{"formula": "Ag2 As1 Ba2 Sb1", "sg": "P-6m2, no. 187", "xc": "HSE06", "average electron effective mass [m₀]": 0.07}
{"formula": "silver gallium selenide", "sg": "Pmn21, no. 31", "xc": "GAM", "density of electronic states g(E) within roughly 0.2 eV on either side of the Fermi level [states/eV per atom]": 0.062, "relative energy vs. the I-42d polymorph [meV/atom]": 73.74}